Task: estimate the rev-vdW-DF2 result for PbSnSeTe [R3̄m, rhombohedral].
Answer: volume 31.9 Å³ per atom

Q: What does HSE06 give for paramontroseite vanadium dioxide [Pnma, orthorhombic] (+3.6% shear strain between [001] and [100])?
A: The net magnetic moment is 0.33 μB per atom.

Q: What does PBEsol give for AlB2-type zirconium diboride (-0.5% biaxial strain in the (10-10) plane)?
A: The lowest optical phonon at the zone centre (negative if imaginary) is 464.6 cm⁻¹.

Task: estimate the PBEsol result for Ba2MnTeO6 [Fm-3m] (remark: not the ground state; without LO-TO splitting).
Answer: highest zone-center phonon frequency 538 cm⁻¹

Q: What does SevenNet-0 (machine-learned potential) give for CuGePTe [R3m, rhombohedral]?
A: The shear modulus (Hill average) is 5.92 GPa, the Young's modulus (Hill average) is 17.18 GPa, the elastic constant C11 is 68.88 GPa, the elastic constant C12 is 61.41 GPa, the elastic constant C13 is 51.04 GPa and the elastic constant C33 is 70.27 GPa.

Q: What does MS-PBEl give for LaZrAs [P4/nmm, tetragonal]?
A: The volume is 24.8 Å³ per atom.

Task: estimate the r2SCAN+D3(BJ)-ATM result for ordered Hf₀.₅Zr₀.₅S₁.₂₅Te₀.₇₅ [Pm, monoclinic].
Answer: density of states within about 0.4 eV of the Fermi level 0.149 states/eV per atom

Task: estimate the BEEF-vdW result for ScSBr [C2/m].
Answer: lowest optical phonon at the zone centre (negative if imaginary) 33.49 cm⁻¹